compound & space group & case & theory & remark & result \\
\hline
the gas-phase dissociative electron attachment e⁻ + SiH3(CH2SiMe3) → SiH3⁻ + CH2SiMe3 & - & - & CCSD(T)//ωB97X-D3(BJ) & not checked against measurements & thermochemical reaction threshold ΔE(0 K) 2.37 eV \\
CuAl & C2/m, #12 & randomly located aluminum vacancy defects (V_Al), 6.0 per 100 lattice sites, or 12% of the Al sites & r2SCAN on PBEsol geometries & - & Fermi-level DOS per atom 0.25 states/(eV atom) \\
amorphous Si3N4 with surface densities of 4.3 NH2 and 4.3 NH per nm² & - & reaction MoF6 → MoF5* + F* at a full inhibitor layer of acetic acid (bound by AcOH + NH2* → C2H3O2* + NH3; 4.3 per nm²), 1.16 nm² cell & optB88-vdW//r2SCAN+rVV10 & not checked against measurements; from a constrained structure, not a true saddle; its edge-sharing tetrahedra may be unusually reactive; one patch of a glass that a learned potential made; the slab has a lower form & TS energy relative to separated reactants -0.14 eV; energy barrier with respect to the adsorbed state 0.56 eV; increase in TS energy caused by the inhibitor, relative to the uninhibited surface, each at its best site 0.46 eV \\
4H-SiC & P63mc & Ru migration by the interstitial mechanism, path: the lowest for long-range travel within one plane, charge 0 & DFT-PBEsol & not checked against measurements & diffusion barrier 1.63 eV \\
Sc- and Ta-codoped o-HfO2 (Pca2₁), Sc at 12.5% and Ta at 12.5% of the cation sublattice & - & stress-free, one quasi-random Hf24Sc4Ta4O64 cell, uniform polarization reversal with the polar and spacer layers swapping roles & HSE06 on r2SCAN+rVV10 geometries & - & calculated VBM–CBM gap (at the transition state) 5.62 eV \\
polar o-phase (Pca21) HfO2 (100) film with 6 layers of metal ions and vacuum on both sides & - & polar axis c, with 2 H2O taken up on each face per 25 Å² cell & r2SCAN+rVV10 & not checked against measurements; sensitive to the arrangement of H; the k-mesh can miss a band edge & ionisation energy I (mean of top and bottom faces) 6.33 eV; E_vac − E_CBM averaged over both faces 1.25 eV; calculated VBM–CBM gap (counting any surface states) 5.09 eV \\
one added water molecule (whole or as two hydroxyls) in amorphous In-Ga oxide (In:Ga = 1:1) & - & at a site beside a void where it rests at charge 0 as two hydroxyls, with O bonded to Ga at 1.86 Å, In at 2.14 Å, and O bonded to Ga at 2.01 Å, In at 2.41 Å, In at 2.60 Å, Fermi level at the conduction band minimum, against water vapour & DD-PBE0 & a learned potential made the glass; not checked against measurements, and a related check on crystals missed; without dispersion; one site in one model & charged-state formation energy (q = 0) -0.45 eV \\
aqueous conversion of [Zr(H2PO4)(OH)(H2O)6]²⁺ (dodecahedral, singlet, ligand bound by 1 phosphoryl O, protonated at phosphoryl O ×2) to [Zr(HPO4)(H2O)6]²⁺ (dodecahedral, singlet, ligand bound by 2 phosphoryl O, protonated at phosphoryl O) & - & balanced by liquid water; ligand, in any protonation state: phosphate & ωB97M-V/SMD//B3LYP-D4 with no outer waters & not checked against measurements & ΔG° at 25 °C -8.4 kJ/mol \\
bare Ru(0001) surface & - & N atom (in C6H18N3Sn; bonded to 2 C and Sn) of reacted Sn(NMe2)4 (split into C6H18N3Sn (on Ru) and C2H6N (on Ru)), coverage 0.99 per nm² & RPBE ΔSCF on r2SCAN+rVV10 geometries & not checked against measurements; other products may be lower; the hole is probably overscreened in this small cell; a charge-transfer final state, so the main line may lie higher & N 1s core-level shift (CLS) from N bonded to 2 C and one Sn in the isolated Sn(NMe2)4 molecule, aligned to the vacuum level by adding the adsorbate-free slab's work function -0.43 eV \\
Nb (niobium) & Im-3m, #229 & in shear on (123) along [-1-11], other stresses relaxed & DFT-PBEsol & - & true (Cauchy) shear stress when sheared by 14% 5.59 GPa; true (Cauchy) shear stress when sheared by 17.5% 6.71 GPa; true (Cauchy) shear stress when sheared by 19.2% 7.01 GPa; true (Cauchy) shear stress when sheared by 21% 7.09 GPa; true (Cauchy) shear stress when sheared by 22.8% 6.89 GPa; true (Cauchy) shear stress when sheared by 24.5% 6.36 GPa \\
pair of neutral Al and Te atoms in vacuum & - & lowest electronic state found, spin-unrestricted & scalar-relativistic Hartree-Fock & unlike r2SCAN's & net unpaired electron count at an internuclear distance of 0.5 Å 3; net unpaired electron count at an internuclear distance of 0.6 Å 3 \\
an O vacancy in a stack of amorphous Al2O3 between TaN(001) electrodes with 4.8 more O per nm² & - & 5.9 Å from the electrode's outer plane at interface 1, in the amorphous Al2O3, at a site bonded to 3 Al, 8.0×10¹³ per cm² & LAK & one site in one model; includes a wider rearrangement of the stack; not checked against measurements & defect formation energy, E_F set by the metal electrode, μ from the total energy of the O2 molecule 6.80 eV; reaction energy for O scavenging from this site by the electrode, interstitial incorporation in its interior (negative = exothermic) 5.35 eV; energy change on moving this site's O atom to the closer interface (negative if energetically favorable) 3.84 eV \\
gas-phase dissociative ionization e⁻ + InCl2(OtBu) → InCl(OtBu)⁺ + Cl + 2 e⁻ & - & - & B2GP-PLYP-D3(BJ)//ωB97X-D3(BJ) & not checked against measurements & thermochemical reaction threshold ΔE(0 K) 11.05 eV \\
splitting of gaseous SnS⁻ into a neutral tin atom and a singly charged sulfur anion & - & - & ωB97M-V//ωB97X-D3(BJ) & not checked against measurements; an atom's spin-orbit lowering may be too small & D(0 K) 3.61 eV \\
the Σ51 (551)[1-10] symmetric tilt grain boundary in diamond-cubic Ge & - & - & DFT-PBEsol & not checked against measurements & excess energy of the grain boundary per unit area 0.348 J/m^2 \\
bare Mo(110) & - & C atom (bonded to 2 H, C and Al, and to Mo of the surface; one of 3 alike) of intact adsorbed AlEt3, coverage 0.89 per nm² & r2SCAN ΔSCF on r2SCAN+rVV10 geometries & its lab check passed, but had no case like this; at best metastable, as a reacted form is lower & Fermi-referenced C 1s XPS binding energy calibrated to a single measured peak 283.58 eV \\
aqueous cleavage of the Si-H bond of Si(SiH3)(PH2)(OH)-H (a cluster model of silicon with phosphorus) by F⁻ & - & 3 further explicit waters, etchant at 1 mol/L, associative path & B3LYP-D4/C-PCM & this method missed its lab check; rough, as its top isn't a saddle & free energy rise between the two structures that determine the ωB97M-V barrier (25 °C) 103.3 kJ/mol \\
the gas-phase reaction Ga(dmap)3 + H2O → Ga(OH)(dmap)2 + Hdmap & - & dmap: 1-dimethylamino-2-propoxo & ωB97M-V//PBE0-D3(BJ) & not checked against measurements; the barrier from the reactants' complex may be much higher & single-step enthalpy of the transition state relative to separated reactants at 298 K 11.4 kJ/mol; G_TS − ΣG(separated reactants) at 298 K and 1 bar, one step 65 kJ/mol; G_TS − ΣG(separated reactants) at 500 K and 1 bar, one step 100 kJ/mol; G_TS − ΣG(separated reactants) at 700 K and 1 bar, one step 135 kJ/mol \\
the gas-phase ligand exchange YCl3 + BH3 → YHCl2 + BH2Cl & - & - & collision-limit rate theory on PW6B95-D3(BJ)//ωB97X-D3(BJ) & not checked against measurements; no saddle was found, and the real rate may be far lower; the pair may be trapped as a complex & upper limit to log₁₀ k at 100 °C (high-pressure limit, k in cm³ molecule⁻¹ s⁻¹) -26.4; upper limit to log₁₀ k at 200 °C (high-pressure limit, k in cm³ molecule⁻¹ s⁻¹) -22.4; upper limit to log₁₀ k at 300 °C (high-pressure limit, k in cm³ molecule⁻¹ s⁻¹) -19.8; upper limit to log₁₀ k at 400 °C (high-pressure limit, k in cm³ molecule⁻¹ s⁻¹) -17.9 \\
the transition state for diffusion of H into the Ni/Si-terminated NiSi(010) surface & - & axes b < a < c, 1.7 H atoms/nm², between its most stable site up to 2.15 Å deep and that 2.15 to 4.3 Å deep & rev-vdW-DF2 & - & maximal displacement magnitude among host atoms 0.28 Å; strain energy in the host matrix 0.31 eV \\
SiO2/Si(110) stack & - & O atom (bonded to 2 Si at 1.63 to 1.64 Å with an angle of 141°; 1.6 Å from the defect's centre; 0.5 Å into the Si from the interface) at a Si vacancy (charge +1; spin moment 1 μB; 1.0 Å into the Si from the interface) in a stack & r2SCAN ΔSCF on HSE06 geometries & atoms' shifts narrowly missed their lab check; one small model of the interface; the mean of any spin-split line; atoms move off their sites & O 1s binding energy shift with respect to the same atom without the defect 0.86 eV \\
an isolated pair of neutral Rh and Pb atoms & - & lowest electronic state found, classical scattering by the repulsive part of the potential, by centre-of-mass energy & scalar-relativistic r2SCAN & not checked against measurements & elastic momentum-transfer cross section Q_m at 100 eV 5.70 Å²; elastic momentum-transfer cross section Q_m at 300 eV 3.74 Å²; elastic momentum-transfer cross section Q_m at 1000 eV 2.15 Å²; elastic momentum-transfer cross section Q_m at 3000 eV 1.21 Å² \\
TiN(100) (clean surface) & - & surface Ti atom (bonded to 5 N, and to C of the adsorbate; 0.1 Å below the adsorbate-free surface's top heavy atom) beside intact adsorbed GaEt3, coverage 0.86 per nm² & PBEsol ΔSCF on r2SCAN+rVV10 geometries & its lab check passed, but had no case like this; its calibration, in a metal, may not carry over & Fermi-referenced Ti 2p3/2 XPS binding energy calibrated to a single measured peak 454.81 eV \\
amorphous Ga-Zn oxide (Ga:Zn = 1:2) & - & Zn atom (neighbours O at 1.92, 1.97, 2.03 and 2.03 Å; nearest metal Zn at 2.85 Å; 5.23 Å from the defect) at an O vacancy (charge +1; the missing O was bonded to 1 Ga and 3 Zn; nearest metals Ga at 2.0 Å, Zn at 2.2 Å, Zn at 2.3 Å, Zn at 2.7 Å and Zn at 3.3 Å) & LAK on r2SCAN geometries & a learned potential made the glass; this form is never the stable one in HSE06 & atomic s spin population ρ_s in the PAW sphere 0.002 electrons; l = 1 projected spin population in the atom's PAW augmentation sphere 0.001 electrons; net spin of d character in the atom's projector augmented-wave sphere 0.000 electrons \\
gaseous Ir(OAc)2⁺ & - & triplet, cation of: bis(acetato)iridium & ωB97X-D3(BJ) & - & zero-point energy correction 2.817 eV \\
the Ti adatom on Si/Ti-terminated FeB-type TiSi(001) & - & ideal cut, lowest-energy termination & r2SCAN + transition-state theory with r2SCAN vibrations & this method missed its lab check on pure metals' adatoms; its lowest form is Ti on Si's site plus Si adatom; may include the magnetism of the slab's underside; uses lower magnetic states in which it wasn't relaxed; this ideal face wouldn't be stable in equilibrium & log₁₀(D_∥ / cm² s⁻¹) of the defect at 300 °C, parallel to [010] -6.9; common logarithm of the surface mass-transport product δD (cm³/s) for diffusion along [010] in stoichiometric material at 100 °C -36.6; common logarithm of the surface mass-transport product δD (cm³/s) for diffusion along [010] in stoichiometric material at 300 °C -27.4; common logarithm of the surface mass-transport product δD (cm³/s) for diffusion along [010] in stoichiometric material at 400 °C -24.9 \\
gas-phase dissociation AlMe2(PH3) → AlMe(PH3) + CH3 & - & - & B2GP-PLYP-D3(BJ)//ωB97X-D3(BJ) & not checked against measurements & bond dissociation energy at 0 K 2.13 eV \\
gas-phase dissociative ionization e⁻ + MgH(OiPr) → MgH + OiPr⁺ (rearranged) + 2 e⁻ & - & - & ωB97M-V//ωB97X-D3(BJ) & not checked against measurements & thermochemical reaction threshold ΔE(0 K) 9.79 eV \\
reaction [Au(H2O)2]⁺ + C3H4N2 ⇌ [Au(C3H4N2)(H2O)]⁺ + H2O in aqueous solution & - & ligand, in any protonation state: imidazole & r2SCAN-D4/SMD//B3LYP-D4 with 12 explicit outer waters & the same calculation in ωB97M-V/SMD missed its lab check; the method's mean absolute error on like measurements is 1.9 log units & log stability constant (log₁₀ K) at 25 °C 8.7 \\
gas-phase dissociation GaMe3 → GaMe2 + CH3 & - & - & PBE0-D3(BJ)//ωB97X-D3(BJ) & not checked against measurements & bond dissociation energy at 0 K 3.13 eV \\
amorphous In-Ga-Zn-O (In:Ga:Zn = 1:3:2) & - & O atom (bonded to 2 Ga and 1 Zn; to 1 In and 2 Ga without the defect; 3.53 Å from the defect) at interstitial H (charge -1; as a hydroxyl; nearest metals Ga at 2.4 Å, Zn at 2.6 Å, In at 3.0 Å, Ga at 3.1 Å and Zn at 3.3 Å) & HSE06 on r2SCAN geometries & such values missed their lab check; a learned potential made the glass; metals trap two of the electrons, and in HSE06 such forms are almost never as stable as charge +1; includes a lasting rearrangement of the glass & ¹⁷O quadrupolar coupling constant C_Q 5.88 MHz \\
BPSG dielectric containing three boron and two phosphorus atoms per 14 silicon atoms (represented by Si28B6P4O75) & - & reaction B-O + H2 → B-H + H-O of one molecule with one B-O bond, at one 1.35 Å bond picked as typical, with the attacked B bonded to 3 O, and the leaving O to 1 B and 1 Si at an angle of 149° to the bond, with the molecule beside it, before it reacts & r2SCAN+rVV10 & the glass is a bond-switching model & Bader charge on the attacked B atom 2.44 e; Bader charge on the leaving O atom -1.63 e; Bader charge on the attacking H atom of the molecule 0.00 e; Bader charge on the transferred H atom 0.01 e \\